First-principles data

compound  symmetry  system  theory  remark  result  measured
hafnium tin oxide (HfSnO4)  Cmmm  Sn_Hf[0], cell size N_atoms = 24  PBE0@PBE  -  computed widest gap near the Fermi level 4.402 eV; computed gap between filled and empty levels 4.402 eV  -
SnPbGe2Se4  Pm  under +2.25% of biaxial strain in the (001) plane (on the ordered crystal's own axes)  rVV10  -  computed widest gap near the Fermi level 0.682 eV; computed gap between filled and empty levels 0.682 eV  -
boron nitride  Fmm2  H_i[0], cell size N_atoms = 24  HSE06  doubtful: the moment doesn't fit the electron count, so bands are partly filled on this k-mesh  computed widest gap near the Fermi level 3.961 eV; computed gap between filled and empty levels 0.000 eV; net spin moment of the cell 0.750 μB; largest spin moment on one atom 0.068 μB  undoped BN (h-BN, P63/mmc): band gap 5.9 eV (approximate)
phenacite-type germanium(IV) nitride  -  V_Ge[0], cell size N_atoms = 28  AM05  -  computed widest gap near the Fermi level 1.268 eV; computed gap between filled and empty levels 0.000 eV  -